DFT results

[SG4] CuAuAgZn4 (P2/m) (remark: doubtful: it includes the strain energy of another functional's geometry): mixing energy relative to Au2AgZn4 and Cu2AgZn4 in the R-3m structure = 19.90 meV per atom
[TM] Ni2CuAl4 (R3m, No. 160), neutral vacancy on the Al sublattice (site 1 of 4), 28-atom simulation cell: electronic DOS in a window of about ±0.4 eV centered on the Fermi energy = 0.518 states/eV per atom
[r2SCAN+SOC] MgLu2Ge2 (P4/mbm, No. 127), (100) face, 14.1 Å thin film: electronic DOS in a window of about ±0.2 eV centered on the Fermi energy = 0.292 states/eV per atom
[PBEsol] BaSrMgS2Br2 (Cmcm, No. 63): heat of formation = -2.00 eV/atom
[HISS] NbW2 (Cmmm, No. 65), (100) face, 9.5 Å thin film: calculated band gap = 0.00 eV
[r²SCAN] Ta4VGe3 (I4/mcm, No. 140), (101) face, 11.1 Å thin film: electronic DOS in a window of about ±0.2 eV centered on the Fermi energy = 0.484 states/eV per atom
[HSE06] ZnSe (R3m), (11-20) surface, 9.9 Å film: ionization potential (IP) = 6.38 eV; vs lab value: ZnSe (F-43m): ionisation energy 6.82 eV (vacuum-cleaved surface)
[GFN1-xTB (tight binding)] Ge5Si4C (Imm2, No. 44), neutral Si on the Ge site (site 2 of 5), 50-atom simulation cell: electronic DOS in a window of about ±0.4 eV centered on the Fermi energy = 0.100 states/eV per atom
[HSE06] cinnabar HgTe, Mg incorporated on the Hg sublattice, x_Mg = 16.7%: calculated maximum bandgap in the neighbourhood of the Fermi energy = 1.489 eV, calculated E_LUMO − E_HOMO = 1.489 eV; vs lab value: undoped HgTe (F-43m): band gap 0.0 eV (300 K)
[LDA] Ta3Ir (Pm-3n) (remark: doubtful: it includes the strain energy of another functional's geometry): heat of formation = -0.46 eV/atom
[LDA] Hf2TiWNi2Si6 (Cm, No. 8): electronic DOS in a window of about ±0.4 eV centered on the Fermi energy = 0.565 states/eV per atom
[HSE06] TiRh3 (P63/mmc), (0001) surface, 10.8 Å film: electronic DOS in a window of about ±0.2 eV centered on the Fermi energy = 0.535 states/eV per atom
[r²SCAN] half-Heusler TiRhSb (F-43m), Ta substituting for Ti, 1 in 8: unit-cell parameter a = 6.115 angstrom, ⟨dNN⟩ (dopant site, 4-fold coordination) = 2.618 angstrom, per-atom volume change ΔV/V0 = 0.496 %
[PBEsol] CsGaSe2 (C2, No. 5), As incorporated on the Se sublattice (6-fold site), substituted fraction x = 1/16: total spin magnetic moment of the cell = 1 μB, highest spin moment of any atom = 0.382 μB
[r²SCAN] Na5NpO6 (C2/m, No. 12), neutral vacancy on the O sublattice (site 2 of 2), 36-atom cell, chemical potentials of the pure elements: formation enthalpy = 2.44 eV
[r2SCAN+D3(BJ)-ATM] ordered Hf0.8Ti0.2Se2 (P-3m1, No. 164), neutral vacancy on the Se sublattice (site 5 of 5), 45-atom cell, chemical potentials of the pure elements (remark: doubtful: it includes the strain energy of another functional's geometry): formation enthalpy = 4.03 eV